crystal & space group & system & method & remark & calculated E_g with the two halves rigidly pulled apart by 0.25 Å [eV] & calculated E_g with the two halves rigidly pulled apart by 0.45 Å [eV] & calculated E_g with the two halves rigidly pulled apart by 0.6 Å [eV] & calculated E_g with the two halves rigidly pulled apart by 0.65 Å [eV] & calculated E_g with the two halves rigidly pulled apart by 0.9 Å [eV] & calculated E_g with the two halves rigidly pulled apart by 1.4 Å [eV] \\
\hline
Si & Fd-3m & cleavage through a sheet of interstitial H in the (111) plane, 15.61 H per nm² or 2 per primitive cell of the plane, neutral cell, cut between atomic planes 2.36 Å apart & DFT-r2SCAN & the guests by themselves already part the crystal; on a k-mesh that may miss the band edges & 1.05 & 1.05 & 1.05 & 1.05 & 1.05 & 1.05 \\